rev-vdW-DF2 run on SiCl₂F₂ on the Si-terminated (101̄2) surface of TaSi₂ finished: longest F-Si bond length within the adsorbate = 1.59 Å, Si-Cl bond length within the adsorbate = 2.02 Å
rev-vdW-DF2 run on SiF₄ surface species on NiSi(010) with Ni and Si in the outermost layer (axis lengths b < a < c) finished: longest F-Si bond length within the adsorbate = 1.58 Å
rev-vdW-DF2 run on surface-bound SiF₄ on IrSi (011) in the b < a < c axis setting, Si-terminated finished: longest F-Si bond length within the adsorbate = 1.58 Å
rev-vdW-DF2 run on SiCl₂F₂/TiSi₂(021) adsorption system (C49 phase, Si outermost layer, axes ordered a < c < b) finished: longest F-Si bond length within the adsorbate = 1.59 Å, Si-Cl bond length within the adsorbate = 2.02 Å